Simulation summary

According to PBE0-D3(BJ), the gas-phase reaction Cu(hfac)2(OH2) → Cu(hfac)2 + H2O (hfac: hexafluoroacetylacetonato) has a Cu-O distance to the leaving ligand in the reactant of 2.363 Å, a total Wiberg-Mayer bond order to the leaving ligand of 0.08, a relaxed force constant of the bond that breaks of 24 N/m, a Bader charge on the leaving ligand in the reactant of 0.03 e and an electronic dissociation energy to unrelaxed fragments of 42 kJ/mol.

At the PBE0-D3(BJ) level, the gas-phase reaction Cu(thd) → Cu + thd (thd: 2,2,6,6-tetramethyl-3,5-heptanedionato) shows a Cu-O distance to the leaving ligand in the reactant of 1.872 Å, a total Wiberg-Mayer bond order to the leaving ligand of 0.59, a Bader charge on the leaving ligand in the reactant of -0.69 e and an electronic dissociation energy to unrelaxed fragments of 383 kJ/mol.

At the PBE0-D3(BJ) level, the gas-phase reaction Cu(hfac)2(OMe2) → Cu(hfac)2 + Me2O (hfac: hexafluoroacetylacetonato) shows a Cu-O distance to the leaving ligand in the reactant of 2.321 Å, a total Wiberg-Mayer bond order to the leaving ligand of 0.07, a relaxed force constant of the bond that breaks of 31 N/m, a Bader charge on the leaving ligand in the reactant of 0.04 e and an electronic dissociation energy to unrelaxed fragments of 59 kJ/mol.